Simulation summary

At the r2SCAN+rVV10//rev-vdW-DF2 level, the reaction Ti(HN(CH3)2)(N(CH3)2)(NH2)* → Ti(N(CH3)2)(NH2)* + HN(CH3)2* on N/Ti-terminated TiN(100) (remark: this method puts whole depositions too far uphill) shows an energy of reaction with all species adsorbed separately of -0.06 eV.

At the PBE0-D3(BJ) on r2SCAN+rVV10 geometries level, the reaction Si-H + HBr → Si-Br + H2 of one molecule with one Si-H bond in a-SiCN:H (39 at.% H, Si36N22C28H54) (at one 1.47 Å bond picked as typical, with the attacked Si bonded to 1 H and 3 N, and the leaving H to 1 Si) (remark: the same calculation in r2SCAN+rVV10 missed its lab check on reaction energies; the glass is a bond-switching model) shows a reaction energy (relative to the gas-phase molecule and pristine glass, by-product in the gas phase, negative if exothermic) of -0.50 eV.

At the r2SCAN+rVV10 level, the reaction B-N + HF → B-F + H-N of one molecule with one B-N bond in amorphous SiBCN containing 8 atomic percent hydrogen (modeled as Si28B24N54C8H10) (at one 1.45 Å bond picked for a low transition state and for a low product, with the attacked B bonded to 3 N, and the leaving N to 1 H and 2 B at angles of 104° and 118° to the bond) (remark: this method missed its lab check on reaction energies; the glass is a bond-switching model; this glass's gap and easiest reactions may be those of defects; the attacked bond doesn't fully break) shows a reaction energy ΔE referenced to the isolated molecule and the bare glass, negative if favorable of -2.73 eV.

According to r2SCAN+rVV10, the etch step *WBr2 + *Br → WBr3(g) (the W is an adatom, and takes Br from the terrace) on (110) surface of tungsten carrying 0.9 Br per nm² on the terrace (1.13 nm² cell) (remark: not checked against measurements; the open-shell product is less sure) has a ΔE to the separated products of 7.13 eV and an energy change on desorption of the gaseous product of 5.97 eV.

At the r2SCAN+rVV10//rev-vdW-DF2 level, NH3* + I* → NH2* + HI* on Ru/Si-terminated CsCl-type RuSi(110) (remark: not checked against measurements) shows an energy of reaction with all species adsorbed separately of 1.82 eV.

According to RPBE//rev-vdW-DF2, the reaction HCOOH* → CHOH* + O* on Rh(211) precovered with 1.7 hfac per nm² (1.78 nm² cell, hfac: hexafluoroacetylacetonate) (remark: not checked against measurements; the search may have missed a lower arrangement of the layer) has an energy of reaction with all species adsorbed separately of 0.14 eV.

At the RPBE//rev-vdW-DF2 level, the reaction SiClF3(a) → SiClF2(a) + F(a) on δ-Ni2Si(100), Ni termination, b < a < c axis convention (remark: not checked against measurements) shows an energy of reaction with all species adsorbed separately of -0.27 eV.

At the rev-vdW-DF2 level, CH3CH2C(O)CCHCHC* → CH3CH2CO* + CCHCHC* on Co(0001) (remark: not checked against measurements) shows an energy of reaction with all species adsorbed separately of 0.24 eV.

According to RPBE//rev-vdW-DF2, CH3C(C)CHC(CH)CH3* → CH3C(C)CHC(C)CH3* + H* on Ru(0001) (remark: not checked against measurements) has an energy of reaction with all species adsorbed separately of -0.40 eV.

According to RPBE//rev-vdW-DF2, the reaction cyclo[C(CF3)CHC(CF3)OSiHO]* → SiHOC(CF3)(CHC(CF3)(O))* on Ir(211) (remark: not checked against measurements) has an energy of reaction with all species adsorbed separately of 0.69 eV.

At the r2SCAN+rVV10//rev-vdW-DF2 level, the reaction SiHI* → SiI* + H* on Co/Si-terminated CoSi(100) (remark: not checked against measurements; a bond is so stretched that an adsorbate may be little more than its pieces; the slab's lower magnetic state isn't used) shows an energy of reaction with all species adsorbed separately of 0.03 eV.

According to HSE06-D3(BJ)//r2SCAN+rVV10 with a ωB97M-V cluster correction, the reaction CH3* + H* → CH4(g) (recombinative desorption) at the two atoms of the upper terrace's last dimer (Si-CH3 and Ge-H) on otherwise H-passivated Si(001)-2×1 surface with rebonded SB steps (4.73 nm² cell) (remark: not checked against measurements) has a reaction energy including product desorption of 1.69 eV, a reaction energy with products still adsorbed of 1.50 eV and a ΔE_des of the gaseous product of 0.19 eV.